Computed values

Compound	Symmetry	Theory	Colour CIELAB (L*)	Colour CIELAB (a*)	Colour CIELAB (b*)	Colour CIELAB (C*)
NbRuRhPt	Pmmm	DFT (r2SCAN)	85	0.00	1	1
Zr2Ni2Si	C2/c	DFT (r2SCAN)	76	4	4	5
Ba3Cu4Al2	C2/m	DFT (r2SCAN)	81	-4	9	10
BaSr2Au2	P4/mbm	DFT (r2SCAN)	80	-2	16	16
Ni4AlGe3	Cm	DFT (r2SCAN)	77	1	8	8
ZrNi9Zn2	P4/mmm	DFT (r2SCAN)	84	1	9	9
V5SiC2	I4/mcm	DFT (r2SCAN)	79	0.00	6	6
NiAgSb2	P-3m1	DFT (r2SCAN)	83	0.00	7	7
Zr6MnSe2	P-62m	DFT (r2SCAN)	80	-1	4	4
NdRhIn5	P4/mmm	DFT (r2SCAN)	82	-2	1	3
Cu2GeTeSe2	Imm2	DFT (r2SCAN)	63	-2	-2	2
LaNiRh2Ga4	R-3m	DFT (r2SCAN)	75	1	3	3
PrPdPb	P-62m	DFT (r2SCAN)	75	5	-5	7
Sc8Si3AsTe4	R-3m	DFT (r2SCAN)	69	6	1	6
Sc8GeAs3Se4	R-3m	DFT (r2SCAN)	65	1	0.00	1
MgPd4Te	Amm2	DFT (r2SCAN)	80	0.00	3	3